First-principles data

crystal & space group & case & theory & remark & result \\
\hline
Ti33Ge2Si13 & I422 & - & r²SCAN & - & computed bandgap 0.0 eV \\
KTi₃Nb₂N₆ & P3̄m1 & - & r²SCAN & - & net magnetization 0.0 μ_B/atom \\
Ca₄SnTe₅ & P2₁/m & - & r²SCAN & - & net magnetization 0.0 μ_B/atom \\
ordered RuSe₁.₅S₀.₅ & P2₁ & - & r2SCAN+rVV10 & - & net magnetization 0.0 μ_B/atom \\
CsLa2Y2Te5 & R-3m & - & r2SCAN+rVV10 & - & shear modulus 22 GPa; tensile modulus 57 GPa \\
K3Cu3W2S7 & P21 & (100) surface & r²SCAN & - & work function φ 4.0 eV \\
Ba3AuO4 & Pmma & (101) surface & r²SCAN & may be polar & E_surf 0.7 J m⁻² \\
BiFeO4 & Cmmm & - & r2SCAN+U & - & net magnetization 0.0 μ_B/atom \\